Calculated properties

Formula; Symmetry; System; Method; Atomic volume [Å³ per atom]
Al3AsSb2; No. 156; at 2 GPa; HSE; 26.3